Calculated properties

[r2SCAN meta-GGA] tungsten in Pm-3n, #223, H interstitial migration, highest saddle point along the three-dimensional migration path, H with 3 W in its first coordination shell: closest H-W contact = 1.77 angstrom, separation of the hydrogen atom from the closest ideal H-neighboring tungsten lattice site = 1.68 angstrom, H jump distance = 1.20 angstrom
[r2SCAN meta-GGA] W2C in P-31m, H trapped at a vacancy of C, the lowest of the inequivalent C sites, H next to 6 W: closest H-W contact = 2.07 angstrom, H offset from the closest perfect-lattice C position (a vacancy) = 0.00 angstrom